Calculated properties

HSE06 ΔSCF on r²SCAN geometries gives the (Al_Sc–H_i) defect complex in bixbyite Sc2O3 (charge +1, on the Sc site with 6 O at 2.12 Å, atom: Sc with 6 O at 2.06 to 2.24 Å and 1 H at 2.18 Å, 2.2 Å from the defect) (remark: such values missed their lab check, which had only other elements) a core-level Sc 2p binding-energy shift (relative to the same site in the perfect crystal) of 0.28 eV and a core-level Sc 2p binding-energy shift (relative to the mean over Sc's sites in the perfect crystal) of 0.25 eV.